Simulation summary

[HSE06 on r2SCAN geometries] amorphous Ga-Zn oxide (Ga:Zn = 1:2), Ga atom (bonded to 4 O; 3.67 Å from the defect) at interstitial H (charge -1; as H on metal; nearest metals Zn at 1.6 Å, Zn at 1.7 Å, Ga at 2.5 Å, Zn at 2.9 Å and Zn at 2.9 Å) (remark: such values missed their lab check; a learned potential made the glass; usually not the lowest form at this charge; includes a lasting rearrangement of the glass): quadrupole coupling C_Q of ⁷¹Ga = -26.4 MHz
[LAK on r2SCAN geometries] Ga-Zn-O in the amorphous phase (Ga:Zn at. ratio 1:1), Ga atom (bonded to 4 O; 1.98 Å from the defect) at an O vacancy (charge 0; the missing O was bonded to 2 Ga and 1 Zn; nearest metals Ga at 1.4 Å, Zn at 1.8 Å, Ga at 2.0 Å, Zn at 3.1 Å and Zn at 3.2 Å) (remark: such values missed their lab check; a learned potential made the glass): quadrupole coupling C_Q of ⁷¹Ga = 29.5 MHz
[r2SCAN meta-GGA] In-Ga-O in the amorphous phase (In:Ga at. ratio 1:5), Ga atom (bonded to 4 O; 2.74 Å from the defect) at an O vacancy holding one H (charge +1; as H on metal; the missing O was bonded to 1 In and 2 Ga; nearest metals Ga at 1.7 Å, In at 2.2 Å, Ga at 2.8 Å, Ga at 3.0 Å and Ga at 3.3 Å) (remark: such values missed their lab check; a learned potential made the glass; includes a lasting rearrangement of the glass): quadrupole coupling C_Q of ⁷¹Ga = 24.7 MHz, field-gradient asymmetry η = 0.36
[r2SCAN meta-GGA] In-Ga-O in the amorphous phase (In:Ga at. ratio 1:2), Ga atom (bonded to 4 O at 1.77 to 1.87 Å), defect-free, quenched sample 7 (remark: such values missed their lab check; a learned potential made the glass; the sign means little, as η is near 1): quadrupole coupling C_Q of ⁷¹Ga = -19.4 MHz, field-gradient asymmetry η = 0.97
[r2SCAN meta-GGA] Ga-Zn-O in the amorphous phase (Ga:Zn at. ratio 2:1), Ga atom (bonded to 5 O; 3.91 Å from the defect) at an O vacancy holding one H (charge +1; as H on metal; the missing O was bonded to 2 Ga and 2 Zn; nearest metals Ga at 1.7 Å, Ga at 2.2 Å, Zn at 2.5 Å, Zn at 2.5 Å and Zn at 2.9 Å) (remark: such values missed their lab check; a learned potential made the glass): quadrupole coupling C_Q of ⁷¹Ga = 28.4 MHz, field-gradient asymmetry η = 0.32
[r2SCAN meta-GGA] Ga-Zn-O in the amorphous phase (Ga:Zn at. ratio 5:1), Ga atom (neighbours O at 1.87, 1.94, 1.95 and 1.97 Å; H at 1.74 Å; nearest metal Ga at 2.94 Å; 1.74 Å from the defect) at an O vacancy holding one H (charge +1; as H on metal; the missing O was bonded to 3 Ga; nearest metals Ga at 1.8 Å, Ga at 1.8 Å, Ga at 2.0 Å, Zn at 2.9 Å and Ga at 3.0 Å) (remark: such values missed their lab check; a learned potential made the glass): quadrupole coupling C_Q of ⁷¹Ga = 21.3 MHz, field-gradient asymmetry η = 0.42
[r2SCAN meta-GGA] a-InGaZnO₄ (cooling rate 3 K/ps), Ga atom (bonded to 4 O; 3.92 Å from the defect) at an O vacancy holding two H (charge +2; as one H on metal and a hydroxyl; the missing O was bonded to 2 In and 2 Zn; nearest metals In at 2.1 Å, In at 2.1 Å, Zn at 2.2 Å, Zn at 2.5 Å and Ga at 3.4 Å) (remark: such values missed their lab check; a learned potential made the glass): quadrupole coupling C_Q of ⁷¹Ga = -14.5 MHz, field-gradient asymmetry η = 0.36
[r2SCAN meta-GGA] In-Ga-O in the amorphous phase (In:Ga at. ratio 2:1), Ga atom (with a share of the trapped electrons; neighbours O at 1.88, 1.92 and 1.96 Å; nearest metal In at 2.77 Å; 1.6 Å from the defect) at an O vacancy (charge 0; the missing O was bonded to 2 In and 1 Ga; nearest metals Ga at 1.6 Å, In at 2.0 Å, In at 2.6 Å, In at 3.1 Å and In at 3.4 Å) (remark: such values missed their lab check; a learned potential made the glass): quadrupole coupling C_Q of ⁷¹Ga = -15.8 MHz, field-gradient asymmetry η = 0.66
[HSE06 on r2SCAN geometries] In-Ga-O in the amorphous phase (In:Ga at. ratio 1:1), Ga atom (bonded to 4 O at 1.77 to 1.90 Å), defect-free, quenched sample 5 (remark: such values missed their lab check; a learned potential made the glass): quadrupole coupling C_Q of ⁷¹Ga = 26.1 MHz
[LAK on r2SCAN geometries] Ga₂O₃ with an amorphous structure, Ga atom (bonded to 5 O; 3.53 Å from the defect) at interstitial H (charge +1; as a hydroxyl; nearest metals Ga at 2.5 Å, Ga at 2.5 Å, Ga at 2.7 Å, Ga at 2.9 Å and Ga at 3.1 Å) (remark: such values missed their lab check; a learned potential made the glass): quadrupole coupling C_Q of ⁷¹Ga = 26.5 MHz
[r2SCAN meta-GGA] amorphous 1:4:1 indium-gallium-zinc oxide, Ga atom (bonded to 4 O at 1.84 to 1.93 Å), defect-free, quenched sample 4 (remark: such values missed their lab check; a learned potential made the glass; the sign means little, as η is near 1): quadrupole coupling C_Q of ⁷¹Ga = 16.4 MHz, field-gradient asymmetry η = 0.99
[r2SCAN meta-GGA] amorphous In-Ga-Zn oxide (In:Ga:Zn = 1:3:2), Ga atom (bonded to 4 O; 3.96 Å from the defect) at interstitial H (charge +1; as a hydroxyl; nearest metals Zn at 2.2 Å, Zn at 2.4 Å, In at 2.6 Å, Zn at 2.6 Å and Ga at 2.9 Å) (remark: such values missed their lab check; a learned potential made the glass): quadrupole coupling C_Q of ⁷¹Ga = -15.5 MHz, field-gradient asymmetry η = 0.34
[r2SCAN meta-GGA] amorphous In-Ga-Zn oxide (In:Ga:Zn = 1:2:1), Ga atom (bonded to 4 O; 2.77 Å from the defect) at interstitial H (charge +1; as a hydroxyl; nearest metals Ga at 2.4 Å, Ga at 2.8 Å, Ga at 2.8 Å, Zn at 2.8 Å and Ga at 2.9 Å) (remark: such values missed their lab check; a learned potential made the glass; includes a lasting rearrangement of the glass): quadrupole coupling C_Q of ⁷¹Ga = -6.4 MHz, field-gradient asymmetry η = 0.74
[HSE06 on r2SCAN geometries] amorphous 1:1:2 indium-gallium-zinc oxide, Ga atom (bonded to 4 O; 3.44 Å from the defect) at interstitial H (charge -1; as a hydroxyl; nearest metals Ga at 2.3 Å, Zn at 2.4 Å, In at 3.0 Å, Ga at 3.1 Å and In at 3.1 Å) (remark: such values missed their lab check; a learned potential made the glass; it may ionize in a larger cell; metals trap two of the electrons, and in HSE06 such forms are almost never as stable as charge +1): quadrupole coupling C_Q of ⁷¹Ga = 14.5 MHz